Simulation summary

## W31N48 (space group P-31m), anion: N
DFT (r2SCAN) results
energy of hydrolysis to NH3: -0.86 eV per H₂O

## LiSi₂N₃ (space group Cmc2₁, #36), anion: N
DFT (r2SCAN) results
energy of hydrolysis to NH3: -1.24 eV per H₂O

## BaGeSi₅N₈ (space group Cm, #8), anion: N
hybrid DFT (HSE06) results
energy of hydrolysis to NH3: -1.49 eV per H₂O